compound	space group	case	theory	remark	average lattice thermal conductivity at 750 K from the Boltzmann transport equation (HSE06) [W m⁻¹ K⁻¹]	smallest eigenvalue of κ_lat (HSE06, phonon BTE, T = 750 K) [W m⁻¹ K⁻¹]	κ_L anisotropy (max/min) at 750 K from the HSE06 phonon BTE
ordered Sc3.5In1.5N	Cmmm, orthorhombic	temperature: 750	Boltzmann equation in the hybrid HSE06	without scattering by electrons; metallic, and in good metals electrons carry most of the heat; the lattice part leaves out scattering by electrons, so may be too high	2.96	1.85	1.95